DFT results

| compound | system | functional | remark | enthalpy minus the summed enthalpies of the isolated reactants, all at 298 K [kJ mol⁻¹] |
|---|---|---|---|---|
| intermediate of the gas-phase ligand exchange NbH3Cp2 + AlH3 → NbH4Cp + AlH2Cp | singlet spin state, old bonds retained alongside the new | r2SCAN-D4//ωB97X-D3(BJ) | not checked against measurements | -7.3 |
| the reactant complex of the gas-phase protolysis WOF4 + HN(CH3)2 → WO(N(CH3)2)F3 + HF | singlet | r2SCAN-D4//ωB97X-D3(BJ) | not checked against measurements | -118.3 |
| reactant complex of the gas-phase ligand exchange Sn(N(CH3)2)4 + AlCl3 → Sn(N(CH3)2)3Cl + Al(N(CH3)2)Cl2 | singlet state | r2SCAN-D4//ωB97X-D3(BJ) | not checked against measurements | -183.5 |
| post-reactive complex for Mo(CH<sub>3</sub>)F<sub>5</sub> + Al(CH<sub>3</sub>)<sub>3</sub> → Mo(CH<sub>3</sub>)<sub>2</sub>F<sub>4</sub> + Al(CH<sub>3</sub>)<sub>2</sub>F (ligand exchange, gas phase) | singlet state | r2SCAN-D4//ωB97X-D3(BJ) | not checked against measurements | -220.3 |